DFT results

With optB88-vdW, we obtain for Co4Ni3Pt3Cu2 (I4/mmm) (remark: doubtful: it includes the strain energy of another functional's geometry) a formation energy of -0.1 eV/atom.
With GGA-PBEsol, we obtain for WScCa₂S₃O₃ (P1, #1) a lowest optical phonon at the zone centre (negative if imaginary) of 95.89 cm⁻¹.
Calculations on Mg4Mn4Si3Ge (I4mm) with DFT-LDA (remark: not the ground state) yield a formation energy of -0.2 eV/atom.
Calculations on In₂Al₃As₃Bi₂ (Imm2, #44) with mBEEF yield a density of states within about 0.2 eV of the Fermi level of 0.065 states/eV per atom.
With PET-OMAD-S (machine-learned potential), we obtain for GaAlSc₂N₄ (C2/m, #12) (+2.4% biaxial strain in the (001) plane, other dimensions held) an energy relative to the unstrained cell of 17.33 meV/atom and a mean in-plane stress, positive in tension of 10.86 GPa.
Calculations on Ge5Si3C2 (R3m) with PET-MAD-S 1.6 (machine-learned potential) yield an elastic constant C44 of 50.80 GPa, a Poisson's ratio (Hill average) of 0.257, a Vickers hardness (empirical estimate) of 8.665 GPa, a longitudinal speed of sound in a polycrystal of 6.229 km/s, a transverse speed of sound in a polycrystal of 3.565 km/s and an elastic Debye temperature of 455.6 K.
With GGA-PBEsol, we obtain for Z-phase CrTaN (P4/nmm, #129) a bulk modulus of 324 GPa.
With HSE, we obtain for TlGaMgSe₂Te₂ (C2, #5) (+3% shear strain between [001] and [010]) a calculated smallest direct gap of 1.289 eV, an energy relative to the unstrained cell of 1.660 meV/atom and a shear stress of 0.572 GPa.
Calculations on AgZn₃Ca₆Ba₂ (I4mm, #107) with GGA-PBEsol yield a calculated band gap of 0.0 eV.
Calculations on HfSi₂GeO₈ (Cmm2, #35) (at 3 GPa) with DD-r2SCANH yield a calculated smallest direct gap of 6.020 eV.
Calculations on La₆AsP₃ (Cm, #8) with MACE-MPA-0 (machine-learned potential) yield a formation energy of -1.2 eV/atom.
With HSE, we obtain for ScHg₂CuSe₄ (I-4, #82) (remark: doubtful) a hole mass (harmonic mean over directions) of 1.377 m_e.
With GGA-PBEsol, we obtain for Ga₅SbAs₄ (I-4, #82) (remark: doubtful: the gap is so narrow that the bands may be inverted) a hole mass (harmonic mean over directions) of 0.050 m_e.
With vdW-DF-C09, we obtain for CoIrRuNb (Pmmm, #47) (+1.6% biaxial strain in the (001) plane) (remark: without LO-TO splitting) a highest zone-center phonon of 210 cm-1.
With DD-RSH-CAM, we obtain for TiHf₂S₆ (P-3m1, #164) (+2% biaxial strain in the (0001) plane) a calculated smallest direct gap of 1.718 eV.
With HSE, we obtain for MnCoAs4 (P2/m) (remark: doubtful) a volume of 15 Å³/atom.